Computed values

r2SCAN run on hexagonal ordered SnTa0.5Nb0.5Se2 in P-6m2, no. 187 finished: intraband plasma frequency = 3.86 eV, rms electron group velocity at EF = 6.61 ×10⁵ m/s, ρ0λ product = 26.5 ×10⁻¹⁶ Ω m², min. plasma freq. = 1.38 eV, plasma frequency along the direction where it is highest = 4.62 eV, ρλ along the most favorable axis = 19.4 ×10⁻¹⁶ Ω m²
r2SCAN run on hexagonal Hf4GePN2 in P-6m2, no. 187 finished: intraband plasma frequency = 4.66 eV, rms electron group velocity at EF = 7.21 ×10⁵ m/s, ρ0λ product = 16.7 ×10⁻¹⁶ Ω m², min. plasma freq. = 3.27 eV, plasma frequency along the direction where it is highest = 5.22 eV, ρλ along the most favorable axis = 13.2 ×10⁻¹⁶ Ω m²
r2SCAN run on rhombohedral CaPd4Al3 in R-3m, no. 166 finished: intraband plasma frequency = 5.79 eV, rms electron group velocity at EF = 7.74 ×10⁵ m/s, ρ0λ product = 12.2 ×10⁻¹⁶ Ω m², min. plasma freq. = 4.92 eV, plasma frequency along the direction where it is highest = 6.18 eV, ρλ along the most favorable axis = 11.1 ×10⁻¹⁶ Ω m²
r2SCAN run on HoNi4P2 in P42/mnm finished: intraband plasma frequency = 2.70 eV, rms electron group velocity at EF = 2.24 ×10⁵ m/s, ρ0λ product = 16.8 ×10⁻¹⁶ Ω m², min. plasma freq. = 2.47 eV, plasma frequency along the direction where it is highest = 3.11 eV, ρλ along the most favorable axis = 13.1 ×10⁻¹⁶ Ω m²
r2SCAN run on tetragonal V2MoRh3 in P4/mmm, no. 123 finished: intraband plasma frequency = 6.59 eV, rms electron group velocity at EF = 5.02 ×10⁵ m/s, ρ0λ product = 6.21 ×10⁻¹⁶ Ω m², min. plasma freq. = 5.53 eV, plasma frequency along the direction where it is highest = 7.06 eV, ρλ along the most favorable axis = 5.23 ×10⁻¹⁶ Ω m²
r2SCAN run on hexagonal La2Rh9B6 in P6/mmm, no. 191 finished: intraband plasma frequency = 3.19 eV, rms electron group velocity at EF = 5.27 ×10⁵ m/s, ρ0λ product = 28.1 ×10⁻¹⁶ Ω m², min. plasma freq. = 3.02 eV, plasma frequency along the direction where it is highest = 3.51 eV, ρλ along the most favorable axis = 26.6 ×10⁻¹⁶ Ω m²
r2SCAN run on monoclinic Ca8NiZn2 in C2/m, no. 12 finished: intraband plasma frequency = 2.78 eV, rms electron group velocity at EF = 3.68 ×10⁵ m/s, ρ0λ product = 25.6 ×10⁻¹⁶ Ω m², min. plasma freq. = 2.48 eV, plasma frequency along the direction where it is highest = 3.02 eV, ρλ along the most favorable axis = 23.2 ×10⁻¹⁶ Ω m²
r2SCAN+rVV10 run on Hg5In4Cl4 in C2/m finished: intraband plasma frequency = 1.97 eV, rms electron group velocity at EF = 5.21 ×10⁵ m/s, ρ0λ product = 72.5 ×10⁻¹⁶ Ω m², min. plasma freq. = 1.05 eV, plasma frequency along the direction where it is highest = 2.84 eV, ρλ along the most favorable axis = 37.7 ×10⁻¹⁶ Ω m²